First-principles data

Task: estimate the r²SCAN result for Mg$_{4}$In$_{2}$Ga (No. 63).
Answer: absorption cross section per unit volume of a small sphere in water from 400 to 700 nm 7.4 μm²/μm³ and absorption cross section per unit volume of a small sphere in water from 700 to 1350 nm 2.6 μm²/μm³

Q: What does r²SCAN give for CaIr2Ga2 (P4/nmm)?
A: The absorption cross section per unit volume of a small sphere in water from 400 to 700 nm is 16 μm²/μm³ and the absorption cross section per unit volume of a small sphere in water from 700 to 1350 nm is 5.1 μm²/μm³.

Q: What does r²SCAN give for Y$_{2}$Ni$_{3}$Ge (No. 194)?
A: The absorption cross section per unit volume of a small sphere in water from 400 to 700 nm is 15 μm²/μm³ and the absorption cross section per unit volume of a small sphere in water from 700 to 1350 nm is 4.7 μm²/μm³.

Q: What does r²SCAN give for Zr2NbGe (P4/mmm)?
A: The absorption cross section per unit volume of a small sphere in water from 400 to 700 nm is 12 μm²/μm³ and the absorption cross section per unit volume of a small sphere in water from 700 to 1350 nm is 4.5 μm²/μm³.

Q: What does r²SCAN give for CaLa$_{4}$Sn$_{15}$ (No. 123)?
A: The absorption cross section per unit volume of a small sphere in water from 400 to 700 nm is 13 μm²/μm³ and the absorption cross section per unit volume of a small sphere in water from 700 to 1350 nm is 2.5 μm²/μm³.

Q: What does r²SCAN give for Y$_{4}$MgRu$_{3}$ (No. 123)?
A: The absorption cross section per unit volume of a small sphere in water from 400 to 700 nm is 18 μm²/μm³ and the absorption cross section per unit volume of a small sphere in water from 700 to 1350 nm is 6.3 μm²/μm³.

Q: What does r²SCAN give for ScW$_{4}$Mo$_{5}$ (No. 123)?
A: The absorption cross section per unit volume of a small sphere in water from 400 to 700 nm is 11 μm²/μm³ and the absorption cross section per unit volume of a small sphere in water from 700 to 1350 nm is 3.4 μm²/μm³.

Q: What does r²SCAN give for ordered Pd$_{2}$Sb$_{0.5}$As$_{0.5}$ (No. 36)?
A: The absorption cross section per unit volume of a small sphere in water from 400 to 700 nm is 18 μm²/μm³ and the absorption cross section per unit volume of a small sphere in water from 700 to 1350 nm is 4.3 μm²/μm³.

Task: estimate the r²SCAN result for La$_{2}$Ni$_{7}$Al$_{3}$ (No. 10).
Answer: absorption cross section per unit volume of a small sphere in water from 400 to 700 nm 20 μm²/μm³ and absorption cross section per unit volume of a small sphere in water from 700 to 1350 nm 5.0 μm²/μm³

Task: estimate the r²SCAN result for MgRu$_{2}$Si$_{2}$ (No. 127).
Answer: absorption cross section per unit volume of a small sphere in water from 400 to 700 nm 19 μm²/μm³ and absorption cross section per unit volume of a small sphere in water from 700 to 1350 nm 7.5 μm²/μm³

Task: estimate the r²SCAN result for Na$_{3}$PdAs$_{3}$ (No. 12).
Answer: absorption cross section per unit volume of a small sphere in water from 400 to 700 nm 17 μm²/μm³ and absorption cross section per unit volume of a small sphere in water from 700 to 1350 nm 14 μm²/μm³

Q: What does r²SCAN give for YScCu$_{2}$ (No. 38)?
A: The absorption cross section per unit volume of a small sphere in water from 400 to 700 nm is 26 μm²/μm³ and the absorption cross section per unit volume of a small sphere in water from 700 to 1350 nm is 5.7 μm²/μm³.

Task: estimate the r²SCAN result for Sc$_{2}$Rh$_{5}$Sn (No. 55).
Answer: absorption cross section per unit volume of a small sphere in water from 400 to 700 nm 11 μm²/μm³ and absorption cross section per unit volume of a small sphere in water from 700 to 1350 nm 5.4 μm²/μm³

Task: estimate the r²SCAN result for Zr$_{10}$In$_{3}$Sb$_{3}$ (No. 189).
Answer: absorption cross section per unit volume of a small sphere in water from 400 to 700 nm 17 μm²/μm³ and absorption cross section per unit volume of a small sphere in water from 700 to 1350 nm 4.6 μm²/μm³

Task: estimate the r²SCAN result for YRh$_{4}$GaSn$_{2}$ (No. 166).
Answer: absorption cross section per unit volume of a small sphere in water from 400 to 700 nm 17 μm²/μm³ and absorption cross section per unit volume of a small sphere in water from 700 to 1350 nm 6.3 μm²/μm³

Task: estimate the r²SCAN result for CaAu$_{6}$In$_{2}$ (No. 12).
Answer: absorption cross section per unit volume of a small sphere in water from 400 to 700 nm 17 μm²/μm³ and absorption cross section per unit volume of a small sphere in water from 700 to 1350 nm 3.3 μm²/μm³

Q: What does r²SCAN give for BaSr$_{2}$Pd$_{2}$ (No. 127)?
A: The absorption cross section per unit volume of a small sphere in water from 400 to 700 nm is 25 μm²/μm³ and the absorption cross section per unit volume of a small sphere in water from 700 to 1350 nm is 7.0 μm²/μm³.

Task: estimate the r²SCAN result for Ta$_{4}$W$_{3}$Mn (No. 123).
Answer: absorption cross section per unit volume of a small sphere in water from 400 to 700 nm 13 μm²/μm³ and absorption cross section per unit volume of a small sphere in water from 700 to 1350 nm 4.7 μm²/μm³

Q: What does r²SCAN give for LaCu (No. 221)?
A: The absorption cross section per unit volume of a small sphere in water from 400 to 700 nm is 21 μm²/μm³ and the absorption cross section per unit volume of a small sphere in water from 700 to 1350 nm is 8.0 μm²/μm³.

Task: estimate the r²SCAN result for MgNi$_{6}$Si$_{4}$ (No. 187).
Answer: absorption cross section per unit volume of a small sphere in water from 400 to 700 nm 16 μm²/μm³ and absorption cross section per unit volume of a small sphere in water from 700 to 1350 nm 6.8 μm²/μm³

Task: estimate the r²SCAN result for ordered YGe$_{0.5}$Si$_{0.5}$ (No. 26).
Answer: absorption cross section per unit volume of a small sphere in water from 400 to 700 nm 12 μm²/μm³ and absorption cross section per unit volume of a small sphere in water from 700 to 1350 nm 7.2 μm²/μm³

Task: estimate the r²SCAN result for PtCu$_{5}$Zn$_{4}$ (No. 12).
Answer: absorption cross section per unit volume of a small sphere in water from 400 to 700 nm 24 μm²/μm³ and absorption cross section per unit volume of a small sphere in water from 700 to 1350 nm 1.9 μm²/μm³

Task: estimate the r²SCAN result for Sc$_{3}$Rh$_{2}$Ge$_{4}$ (No. 12).
Answer: absorption cross section per unit volume of a small sphere in water from 400 to 700 nm 15 μm²/μm³ and absorption cross section per unit volume of a small sphere in water from 700 to 1350 nm 5.4 μm²/μm³

Q: What does r²SCAN give for cubic CeAu2Cd (Fm-3m, no. 225)?
A: The absorption cross section per unit volume of a small sphere in water from 400 to 700 nm is 26 μm²/μm³ and the absorption cross section per unit volume of a small sphere in water from 700 to 1350 nm is 5.3 μm²/μm³.